DFT results

According to HSE06, a (10-10)-oriented PtCu<sub>2</sub> surface [P-3m1] (9.2 Å slab) (remark: doubtful: it includes the strain energy of another functional's geometry) has a specific surface energy of 1.79 J/m^2.
At the B1WC level, HfSnSi<sub>2</sub>O<sub>8</sub> [Cmmm] shows a theoretical largest E<sub>g</sub> near the Fermi energy of 4.522 eV and a theoretical electronic gap between occupied and empty levels of 4.522 eV.
According to BLYP, a (100)-oriented Ir<sub>2</sub>Co surface [C2/m] (14.0 Å slab) has a mean density of states in a window of roughly ±0.2 eV centred on E<sub>F</sub> of 1.341 states/eV per atom, an electron spin polarization in an energy window around E<sub>F</sub> of -7.81 % and a maximum spin magnetic moment on a single atom of 1.547 Bohr magnetons.
At the rVV10 level, MoBr3 [Pmmn] shows a maximum spin magnetic moment on a single atom of 1.768 Bohr magnetons.
At the rVV10 level, a sheet of MnRuSe2 [P-4m2] (1 layer) shows an electron work function of 4.35 eV.
At the HSE06 level, a (010)-oriented Cs<sub>2</sub>TlAs surface [Amm2] (5.6 Å slab) shows an EA of 0.91 eV.
At the HSE06 level, a (100)-oriented Li<sub>3</sub>UO<sub>4</sub> surface [I4/mmm] (6.7 Å slab) shows a net magnetization of 0.12 Bohr magnetons per atom.
According to MS-B86bl, Sn substituting for Ge in LaPd4Ge2 [P42/mnm] (1 in 8) (remark: doubtful: it includes the strain energy of another functional's geometry) has an energy of substitution of 0.40 eV.